DFT results

Within r2SCAN+rVV10, the reaction CH3* + H* → CH4(g) (recombinative desorption) at the two atoms of one dimer (Si-CH3 and Si-H) on Cl-terminated Si(001)-2×1 (except at the reaction site) (2.36 nm² surface cell) (remark: its k-points omit Γ, so the gap may be too wide; the reference surface relaxed to a lower form) is found to have an energy of the slab's highest occupied state with respect to vacuum prior to reaction of -6.22 eV, an energy of the slab's lowest unoccupied state relative to the vacuum level before reaction of -4.37 eV and a highest occupied level of the slab relative to the vacuum level after the reaction and removal of any gaseous product of -6.06 eV.
Within r2SCAN+rVV10, the etch step (*O)2SiF2 + PF3(g) → (*O)SiF3 + *OPF2 (PF3 breaking the Si-O back bond; once the site has reacted with 1 HF) on amorphous SiO2 surface with a coverage of 4.1 OH/nm² (attack on the 1.61 Å bond of the Si with pre-reaction bonds to F (1.57, 1.58 Å) and O (1.60, 1.61 Å), in a cell of 1.45 nm²) (remark: one patch of a glass that a learned potential made; one site of one small amorphous model; the surface is metastable, as it has a lower form) is found to have an energy of the highest occupied state of the initial slab, referenced to vacuum of -8.03 eV, a slab LUMO energy vs. vacuum before the reaction step of -1.70 eV and a difference in outward supercell dipole between the transition state and the starting surface (TS minus surface) of -0.24 e Å.